compound & symmetry & system & method & remark & result \\
\hline
wurtzite aluminium nitride & P6$_{3}$mc, no. 186 & N$_\text{i}$–N$_\text{i}$, charge 0, atom: N with 2 N at 1.26 to 1.39 Å and 2 Al at 1.81 to 2.28 Å, part of the defect & PBEsol ΔSCF on r2SCAN geometries & such values missed their lab check & E$_{B}$(N 1s) − E$_{B}$(N 1s, perfect crystal) 3.61 eV \\
solid Ga(PMe3)H3 & - & P21/m molecular crystal with 2 formula units in the primitive unit cell & r2SCAN-D4//rev-vdW-DF2 & the same calculation in rev-vdW-DF2 missed its lab check on differences between like compounds & ΔE$_{sub}$ (static, no vibrations) 79.3 kJ mol⁻¹; heat of sublimation at 298 K 73.8 kJ mol⁻¹; D4 dispersion contribution to the static sublimation energy 35.5 kJ mol⁻¹ \\
W (wolfram) & Pm$\bar{3}$n, no. 223 & O$_\text{i}$ defect, H$_{2}$O/H$_{2}$ atmosphere at 1 bar per gas, in the absence of compound formation & r²SCAN & this method missed its lab check on heats of solution & log10 of the equilibrium concentration of dissolved O in atoms per host atom at 100 °C -28.8; log10 of the equilibrium concentration of dissolved O in atoms per host atom at 400 °C -17.1; log10 of the equilibrium concentration of dissolved O in atoms per host atom at 800 °C -11.4 \\
B1 tantalum(IV) carbide & - & Sn$_\text{Ta}$ defect & GGA-PBEsol & not checked against measurements & isotropic elastic dipole (positive for lattice expansion) 9.0 eV \\